Simulation summary

We ran a mean-field microkinetic model on optB88-vdW//rev-vdW-DF2 (worse than guessing on published processes) on thermal ALD of Rh on Rh(111) using sequential pulses of CpRh(cod), O3 and H2 (doses: 10 Pa for 2 s then 100 Pa for 10 s then 100 Pa for 10 s, with 5 s purges, cod: 1,5-cyclooctadiene) (remark: this model missed its lab check; the model has no sink for the precursor's carbon, so any that stays limits growth) and found that its onset temperature of the ALD window in a scan from 50 to 400 °C is 150 °C.